{"formula": "(112̄0)-oriented CoCu surface", "sg": "P6̄m2, #187", "case": "8.6 Å film", "xc": "MEAM (force field)", "surface formation energy [J/m^2]": 1.69}
{"formula": "(101)-oriented ThCr2Si2-type BaRh₂As₂ surface", "case": "3.8 Å film", "xc": "rev-vdW-DF2", "work function φ [eV]": 4.29}
{"formula": "ilmenite-type LiNbO3", "sg": "R-3", "case": "(0001) surface, 18.9 Å film", "xc": "DFT (PBE)", "E_vac − E_VBM [eV]": 6.71}
{"formula": "(010)-oriented ordered Sc₀.₇₅Al₀.₂₅N surface", "sg": "C2/m, #12", "case": "6.2 Å film", "xc": "r2SCAN meta-GGA", "remark": "doubtful: the cells may differ in a second way, such as a distortion that only some of them made, so their differences needn't come from the stated change", "surface formation energy [J/m^2]": 2.62}
{"formula": "ordered CdSe₀.₅Te₀.₅", "sg": "P3m1, #156", "xc": "HSEsol", "calculated band gap [eV]": 0.99}
{"formula": "LuGe₂NbO₈", "sg": "I4̄m2, #119", "xc": "SevenNet-l3i5 (machine-learned potential)", "C44 [GPa]": 70.04, "ω_max(Γ) of the simulation cell [cm⁻¹]": 854.1, "Poisson's ratio (Voigt–Reuss–Hill average)": 0.320, "polycrystalline longitudinal elastic wave velocity v_l [km/s]": 6.823, "transverse elastic wave velocity in the polycrystal [km/s]": 3.510, "elastic Debye temperature θ_D [K]": 510.9}
{"formula": "(110)-oriented Hf₆C₅ surface", "sg": "C2/m, #12", "case": "4.7 Å film", "xc": "DFT (PBEsol)", "work function φ [eV]": 2.57}
{"formula": "parascandolaite (KMgF₃)", "case": "point defect Sb_Mg, 1 in 7", "xc": "DFT (PBEsol)", "total spin moment per cell [Bohr magnetons]": 1, "maximum site-projected spin moment [Bohr magnetons]": 0.314}
{"formula": "(112̄0)-oriented MgReN₂ surface", "sg": "P6₃/mmc, #194", "case": "4.3 Å film", "xc": "r2SCAN meta-GGA", "work function φ [eV]": 4.06}
{"formula": "(112̄0)-oriented InGaAlAs₃ surface", "sg": "P3m1, #156", "case": "8.3 Å film", "xc": "HSE06 hybrid DFT", "E_vac − E_VBM [eV]": 5.52}
{"formula": "Co₂NiCu₂Al₅", "sg": "P4mm, #99", "case": "point defect Si_Al (site 2 of 5), 20% Si", "xc": "DFT (PBEsol)", "average DOS within approximately ±0.4 eV of the Fermi level [states/eV per atom]": 0.367, "electron spin polarization in an energy window around E_F [%]": -2.11, "total spin moment per cell [Bohr magnetons]": 0.853, "maximum site-projected spin moment [Bohr magnetons]": 0.512}
{"formula": "In₂GaAlN₄", "sg": "P3m1, #156", "case": "point defect Pb_In (site 2 of 4), 1 in 12", "xc": "DFT (PBEsol)", "calculated electronic gap between occupied and empty levels [eV]": 0.000}